Simulation summary

* CoSi$_2$ (cobalt silicide) [Fm$\bar{3}$m], fluorite-type structure, under a constant hydrostatic pressure of 4 GPa, in shear on (001) along [110], other stresses relaxed, stress and strain counted from the hydrostatic state: r2SCAN meta-GGA (remark: the structure may change to another form before the highest stress; past the first instability in r2SCAN) shear component of the Cauchy stress at an imposed shear strain of 14.9% 11.8 GPa, shear component of the Cauchy stress at an imposed shear strain of 15.8% 11.8 GPa, shear component of the Cauchy stress at an imposed shear strain of 16.6% 12.1 GPa, shear component of the Cauchy stress at an imposed shear strain of 17.5% 13.0 GPa, shear component of the Cauchy stress at an imposed shear strain of 21% 17.3 GPa, shear component of the Cauchy stress at an imposed shear strain of 24.5% 21.4 GPa
* Mo [Im-3m], (111) top surface, current in that plane and perpendicular to [10-1], single crystal with fully diffuse surfaces: r2SCAN + a Boltzmann size-effect model electrical resistivity as a 5 nm thin film at 295 K 11.6 μΩ-cm, electrical resistivity as a 10 nm thin film at 295 K 8.44 μΩ-cm, electrical resistivity as a 20 nm thin film at 295 K 6.82 μΩ-cm
* zinc-blende InP [F-43m], interstitial O, neutral, 1e20 defects/cm³: PBEsol (partly with r2SCAN force constants) + T-matrix and Boltzmann transport (remark: the same calculation in r2SCAN missed its lab check; rough, as an atom is too loosely held to be harmonic) phonon thermal conductivity at 300 K including only the defect's force-constant perturbation and not its mass 21.0 W/mK
* surface reaction IrCl₃(ads) + SiI₃(ads) → IrCl₂(ads) + SiClI₃(ads) on Si-terminated IrSi(011) (lattice parameters b < a < c): harmonic transition-state theory on r2SCAN+rVV10//rev-vdW-DF2 (remark: the same calculation in rev-vdW-DF2 missed its lab check on barriers; a bond is so stretched that an adsorbate may be little more than its pieces; a lower path, on which other bonds change too, may exist; the barrier may be far too high, as the path may not begin at the reactant's lowest pose; further bonds break past the saddle) log10 of the forward rate constant in site⁻¹ s⁻¹ at 200 °C and unit coverages -1.9, log10 of the forward rate constant in site⁻¹ s⁻¹ at 300 °C and unit coverages 0.7, log10 of the forward rate constant in site⁻¹ s⁻¹ at 400 °C and unit coverages 2.5
* polar Pca2₁ Hf$_{0.5}$Zr$_{0.5}$O$_2$ containing Sc on 12.5% of cation sites together with compensating O-site vacancies on 3.12% of O sites, stress-free, one quasi-random Hf14Zr14Sc4O62 cell, single domain, axis 1 the long one and 3 along the polarization as counted from fluorite: DFT (PBEsol) (remark: not checked against measurements) piezoelectric modulus d$_{31}$ 5.9 pm/V, piezoelectric modulus d$_{32}$ -5.4 pm/V, piezoelectric modulus d$_{15}$ 1.7 pm/V, piezoelectric modulus d$_{24}$ 14.6 pm/V
* formation of rearranged SiF$_2$(O$_2$CH)⁻ and neutral F by DEA to SiF$_3$(O$_2$CH) in the gas phase: r2SCAN-D4//ωB97X-D3(BJ) (remark: not checked against measurements) thermodynamic energy threshold E$_{thr}$ at 0 K 4.37 eV
* (2×2)-O_fcc/Ir(111) at θ_O = 0.25, C atom (bonded to 3 H and C) of intact adsorbed Pt(MeCp)Me3, coverage 0.98 per nm²: r2SCAN on r2SCAN+rVV10 geometries Bader atomic charge q(C) in the electronic ground state 0.08 e, Bader charge of C with the core hole (hole charge included) -1.13 e, Bader electrons gained by the adsorbate upon core-hole creation (overestimates the charge transfer) 0.47
* additional Mo atom in porous low-k organosilicate (SiCOH) containing two CH3 groups for every three Si, Fermi level at mid-gap: HSE06 on r2SCAN geometries (remark: not checked against measurements; the glass is a bond-switching model; a higher charge may be more stable) ground-state charge state 1 e
* SiHN(CH$_3$)$_2$(ads) → SiN(CH$_3$)$_2$(ads) + H(ads) on Ni-terminated δ-Ni$_2$Si(100) (axes b < a < c): rev-vdW-DF2 (remark: this method missed its lab check) forward activation barrier from the adsorbed reactant 0.27 eV
* regular N atom near the interface of nitrided SiO2 on the polar faces of 4H-SiC, 1.1 Å into the amorphous SiO2 from interface 1, the Si face, (0001), of 4H-SiC against nitrided SiO2, total charge +1, reaction: H in a bond of the channel → H on the interface's N: r2SCAN + transition-state theory with a kT/h prefactor (remark: one path at one site in one model; the products have a lower arrangement; not checked against measurements) log10(k$_{rev}$/s⁻¹) with zero-point energy correction at 125 °C -0.3, log10(k$_{rev}$/s⁻¹) with zero-point energy correction at 400 °C 5.3
* the gas-phase dissociative ionization e⁻ + Co(SiCl3)(CO)2 → Co(SiCl3)(CO)⁺ (rearranged) + CO + 2 e⁻: ωB97M-V//ωB97X-D3(BJ) (remark: not checked against measurements; a ground state's spin is unsure) thermodynamic energy threshold E$_{thr}$ at 0 K 8.34 eV
* gaseous formaldehyde (HCHO), O atom (bonded to C), isolated molecule: r2SCAN+rVV10 oxygen–carbon bond length 1.20 angstrom
* gas-phase reaction SnH3(CF3) → SnH2 + CHF3: ωB97M(2)//PBE0-D3(BJ) (remark: not checked against measurements) one-step enthalpic barrier at 298 K 240.2 kJ/mol
* TiSi2 [Fddd], free-standing 0.85 nm thick (001) film, with a the shortest axis and c the longest, 4 atomic layers: PBEsol on rescaled r2SCAN geometries (remark: this method missed its lab check on elements' work functions) Φ 3.72 eV
* amorphous In-Zn oxide (In:Zn = 1:2), Zn atom (bonded to 4 O at 1.93 to 2.09 Å), defect-free, quenched sample 1: LAK on r2SCAN geometries (remark: such values missed their lab check; a learned potential made the glass) ⁶⁷Zn C_Q 22.7 MHz
* the aqueous reaction H2O2 + Si(OH)3(OGe(OH)3) → Ge(OH)3(OOH) + Si(OH)4, undissociated molecules at 1 mol/L in pure water, no explicit solvent: DLPNO-CCSD(T)/CBS//B3LYP-D4 plus ωB97M-V/SMD solvation (remark: checked against only a few measurements) Gibbs free energy of reaction at 25 °C 15.3 kJ/mol
* non-crystalline In–Ga–Zn oxide with [In]:[Ga]:[Zn] = 2:2:1, O atom (bonded to 2 In and 1 Ga at 1.89 to 2.09 Å), defect-free, quenched sample 2: LAK on r2SCAN geometries (remark: such values missed their lab check; a learned potential made the glass) C_Q (e²qQ/h) of ¹⁷O 5.63 MHz
* copper acetylacetonate complex Cu(acac)2 adsorbed on Cu(111), acac: acetylacetonate: r2SCAN+rVV10//rev-vdW-DF2 (remark: the same calculation in rev-vdW-DF2 missed its lab check on binding energies) harmonic-oscillator adsorption free energy at 10 Pa, 200 °C -0.65 eV, harmonic-oscillator adsorption free energy at 10 Pa, 300 °C -0.37 eV, harmonic-oscillator adsorption free energy at 10 Pa, 400 °C -0.09 eV
* wurtzite AlN [P63mc], Si on Al's site, charge +1, atom: N with 1 Si at 1.78 Å and 3 Al at 1.94 to 1.95 Å, 1.8 Å from the defect: r2SCAN ΔSCF (remark: such values missed their lab check) ΔE$_B$(N 1s) relative to the perfect crystal 1.24 eV, N 1s BE shift due to initial-state effects, relative to the perfect lattice 1.27 eV, ΔE$_B$(N 1s) due to final-state effects (vs. the pristine host) -0.03 eV
* m-HfO$_2$, Cu-for-Hf substitution, net spin 1 μB at charge 0 and 2 μB at charge -1, in a metastable form at charge -1: HISS (remark: the same atoms are lower as another defect) ΔQ (0/-1) 2.30 amu^½ Å, largest single-atom relaxation between charge states 0 and -1 0.18 angstrom
* the reaction Ti(NH3)I3* → TiI3* + NH3* on N/Ti-terminated TiN(100): rev-vdW-DF2 (remark: this method missed its lab check; the saddle has no imaginary mode on a rigid slab) forward activation barrier from the adsorbed reactant 0.47 eV
* the reaction MoOCl4* + H* → MoOCl3* + HCl* on Si-terminated tetragonal MoSi2(112): harmonic transition-state theory on RPBE//rev-vdW-DF2 (remark: the surface itself rearranges; further bonds break past the saddle) log10 of the forward rate constant in site⁻¹ s⁻¹ at 200 °C and unit coverages -6.8, log10 of the forward rate constant in site⁻¹ s⁻¹ at 300 °C and unit coverages -3.1, log10 of the forward rate constant in site⁻¹ s⁻¹ at 400 °C and unit coverages -0.6, log10 of the backward rate constant in site⁻¹ s⁻¹ at 300 °C and unit coverages 1.3
* Ni$_3$Si (nickel silicide) [Pm$\bar{3}$m], H at a vacancy trap on the Ni sublattice: r2SCAN meta-GGA (remark: not checked against measurements) log10 of the vacancy-to-host-atom ratio at which half of the hydrogen is trapped at 100 °C -7.3, log10 of the vacancy-to-host-atom ratio at which half of the hydrogen is trapped at 400 °C -4.5, log10 of the vacancy-to-host-atom ratio at which half of the hydrogen is trapped at 800 °C -3.2
* the gas-phase dissociative electron attachment e⁻ + PO2I → POI + O⁻: CCSD(T)//ωB97X-D3(BJ) (remark: not checked against measurements) thermodynamic energy threshold E$_{thr}$ at 0 K 3.60 eV
* α-Ga$_2$O$_3$ [R$\bar{3}$c], N-for-O substitution, charge -1, no free-carrier scattering, 1e20 defects/cm³, averaged over directions: HSE06 (partly with r2SCAN force constants) + T-matrix and Boltzmann transport (remark: the same calculation in r2SCAN missed its lab check on dopants that give free carriers; the defect's scattering is probably a little low) LTC at 300 K with a 20 nm boundary MFP 5.56 W/mK, LTC at 300 K with a 100 nm boundary MFP 8.45 W/mK, LTC at 300 K with a 1000 nm boundary MFP 12.2 W/mK
* Mg and Zr co-doped wurtzite Al$_{0.75}$Sc$_{0.25}$N (8.33% and 8.33% of cation sites, respectively), stress-free, one quasi-random Al28Sc12Zr4Mg4N48 cell: DFT-LDA (remark: the same calculation in r2SCAN+rVV10 missed its lab check) high-frequency dielectric constant perpendicular to the c axis 5.55, high-frequency dielectric constant parallel to the c axis 5.91
* gas-phase abstraction Pt(CH3)3Cp + H → Pt(CH2)(CH3)2Cp + H2: transition-state theory with Eckart tunneling on r2SCAN-D4//ωB97X-D3(BJ) (remark: not checked against measurements) log10 k at 100 °C (high-pressure limit, k in cm³ molecule⁻¹ s⁻¹) -11.5, log10 k at 200 °C (high-pressure limit, k in cm³ molecule⁻¹ s⁻¹) -11.4, log10 k at 300 °C (high-pressure limit, k in cm³ molecule⁻¹ s⁻¹) -11.4, log10 k at 400 °C (high-pressure limit, k in cm³ molecule⁻¹ s⁻¹) -11.3
* complexation equilibrium [TiF$_4$(H$_2$O)$_2$]⁻(aq) + F⁻(aq) ⇌ [TiF$_5$(H$_2$O)]²⁻(aq) + H$_2$O: ωB97M-V/C-PCM//B3LYP-D4 with no outer waters (remark: the same calculation in ωB97M-V/SMD missed its lab check) base-10 logarithm of the binding constant K at 25 °C 8.4
* model 2 of the a-SiO$_2$/a-InGaZnO$_4$ interface with a nearby oxygen vacancy, 2.3 Å into the amorphous InGaZnO4 from interface 1, at a site bonded to 1 Ga + 1 In + 1 Zn: HSE06 hybrid DFT (remark: one site in one model; a metastable level; the glass itself may hold the carrier; includes a wider rearrangement of the stack; this method missed its lab check) Fermi level above the amorphous InGaZnO$_4$ VBM at which charge states +1 and 0 have equal formation energy 2.01 eV, CTL (+1/0) depth below the a-InGaZnO$_4$ CBM 0.61 eV, Fermi level above the amorphous SiO$_2$ VBM at which charge states +1 and 0 have equal formation energy 3.47 eV, CTL (+1/0) depth below the a-SiO$_2$ CBM 4.00 eV
* Al+Ta co-substituted ZrO$_2$ with the tetragonal P42/nmc structure (cation-site fractions: 3.12% Al, 3.12% Ta), stress-free, one quasi-random Zr30AlTaO64 cell: DFT (PBEsol) (remark: not checked against measurements) orientationally averaged ε$_∞$ 5.54
* Cl/Si(001)-(2×1), Cl-covered everywhere but the reaction site, reaction C2H2(g) → C2H2* (addition to dangling bonds; one C atom bonds to each site) at the two atoms of one dimer (bare Ge and bare Ge), 2.36 nm² cell: ωB97M-V//r2SCAN+rVV10 (remark: not checked against measurements) adsorption energy before reaction (negative if bound) -0.81 eV, product energy referenced to the separated reactants -2.23 eV
* clean ruthenium (0001) surface, reaction C6H9* + H2O → hexyne + OH* at a full inhibitor layer of 3-hexyne (bound by hexyne → C6H9* + ½ H2; 3.2 per nm²), 1.57 nm² cell: RPBE//r2SCAN+rVV10 (remark: r2SCAN+rVV10 missed its lab check on layers' densities and losses) final-state energy with products adsorbed, relative to reactants at infinite separation 0.26 eV, energy of the separated products relative to the separated reactants 0.06 eV, overall reaction energy, separated reactants to separated products (annealed surface) -0.22 eV, desorption energy of the gaseous by-product -0.20 eV